First-principles data

compound	space group	theory	result
PdAu2Sn2	C2/c, monoclinic	DFT (r2SCAN)	EFG tensor eigenvalue Vzz for Pd 3.50 ×10²¹ V/m²; EFG asymmetry (Pd) 0.55; magnitude of e²qQ/h at the Pd site 55.9 MHz; frequency of the uppermost Pd NQR line 15.9 MHz; EFG tensor eigenvalue Vzz for Sn 9.41 ×10²¹ V/m²; EFG asymmetry (Sn) 0.57
Sr2InGa2	C2/m, monoclinic	DFT (r2SCAN)	single-crystal elastic constant C11 69.9 GPa; single-crystal elastic constant C12 28.4 GPa; single-crystal elastic constant C13 18.6 GPa; single-crystal elastic constant C22 68.7 GPa; single-crystal elastic constant C23 25.3 GPa; single-crystal elastic constant C33 70.2 GPa
La3Ir3Si2	Pnma, orthorhombic	DFT (r2SCAN)	EFG tensor eigenvalue Vzz for Si -2.22 ×10²¹ V/m²; EFG asymmetry (Si) 0.68
NaCu2SbCl6	R-3, rhombohedral	r2SCAN+rVV10	electron occupation of the 3d subshell per copper atom 9.8; VBM-referenced center of mass of the occupied Cu 3d partial DOS -0.65 eV; electron occupation of the 5s subshell per antimony atom 2.0; VBM-referenced center of mass of the occupied Sb 5s partial DOS -8.31 eV; electron occupation of the 5p subshell per antimony atom 1.9; electron occupation of the 3p subshell per chlorine atom 5.5